First-principles data

r2SCAN run on monoclinic Ga₄Hf₅O₁₆ (No. 12) finished: bulk modulus B_0 = 182 GPa
r2SCAN run on monoclinic ZnGa₄As₄S (No. 8) finished: bulk modulus B_0 = 72 GPa
r2SCAN+rVV10 run on monoclinic Cs₂Zn₃SnTe₆ (No. 15) finished: bulk modulus B_0 = 25 GPa
r2SCAN+rVV10 run on monoclinic CsAgIn₂Te₄ (No. 15) finished: bulk modulus B_0 = 25 GPa
r2SCAN run on rhombohedral Sc₂AsS (No. 166) finished: bulk modulus B_0 = 96 GPa
PBEsol run on MgZr3N4 (Pm-3m) finished: bulk modulus B_0 = 247 GPa
r2SCAN run on PdPtS2 (Pmna) finished: bulk modulus B_0 = 126 GPa
r2SCAN run on cubic Ti₄Fe₃Co (No. 229) finished: bulk modulus B_0 = 124 GPa
r2SCAN+D4 run on rhombohedral AlSiSe (No. 166) finished: bulk modulus B_0 = 37 GPa
r2SCAN+rVV10 run on hexagonal RbBaSb (No. 194) finished: bulk modulus B_0 = 25 GPa
r2SCAN run on LiNi4O5 (C2/m) finished: bulk modulus B_0 = 192 GPa
r2SCAN run on cubic perovskite BaZrO₃ finished: bulk modulus B_0 = 163 GPa
r2SCAN+rVV10 run on orthorhombic PHF₄ (No. 42) finished: bulk modulus B_0 = 13 GPa
r2SCAN+rVV10 run on orthorhombic Zn₂SbAs (No. 29) finished: bulk modulus B_0 = 66 GPa
r2SCAN run on orthorhombic NaC₄ (No. 71) finished: bulk modulus B_0 = 71 GPa
r2SCAN+rVV10 run on orthorhombic PbSn₃O₈ (No. 71) finished: bulk modulus B_0 = 196 GPa
PBEsol run on monoclinic Ta₄GeSi₇ (No. 5) finished: bulk modulus B_0 = 181 GPa
r2SCAN+rVV10 run on monoclinic La₃YIn₄Bi₄Sb₄ (No. 6) finished: bulk modulus B_0 = 56 GPa
r2SCAN run on tetragonal Fe₃Co₂NiSi₂ (No. 132) finished: bulk modulus B_0 = 217 GPa
r2SCAN+rVV10 run on trigonal Cd₂Te₃I₂Br₂ (No. 164) finished: bulk modulus B_0 = 21 GPa
r2SCAN+rVV10 run on orthorhombic Er₁₅Ga₂Si₁₄ (No. 71) finished: bulk modulus B_0 = 100 GPa
r2SCAN+rVV10 run on InZr2Te4 (P2/m) finished: bulk modulus B_0 = 29 GPa
r2SCAN+rVV10 run on NbNi4P16 (C2/c) finished: bulk modulus B_0 = 136 GPa
r2SCAN run on rhombohedral Li₂Mg₁₂ScAlO₁₆ (No. 166) finished: bulk modulus B_0 = 159 GPa
r2SCAN run on monoclinic TbNbO₄ (No. 13) finished: bulk modulus B_0 = 167 GPa
PBEsol run on orthorhombic ScW₂B₄ (No. 71) finished: bulk modulus B_0 = 297 GPa
r2SCAN+rVV10 run on orthorhombic AgAlTeSe (No. 24) finished: bulk modulus B_0 = 53 GPa
r2SCAN run on cubic Fe₄Ni₆Pt₃ (No. 217) finished: bulk modulus B_0 = 207 GPa
r2SCAN run on hexagonal Ni₆Si₂B (No. 189) finished: bulk modulus B_0 = 235 GPa
r2SCAN run on tetragonal Ti₈NbGa₂SbH₃ (No. 123) finished: bulk modulus B_0 = 134 GPa
r2SCAN+U run on hexagonal AlHfMo₃O₈ (No. 186) finished: bulk modulus B_0 = 165 GPa
r2SCAN+rVV10 run on monoclinic Sb₄O₅Cl₂ (No. 14) finished: bulk modulus B_0 = 38 GPa